DFT results

| compound | space group | method | distance to the next valence band [eV] |
|---|---|---|---|
| Rb2K3AgBr6 | C2/m, monoclinic | r2SCAN+rVV10 | 0.22 |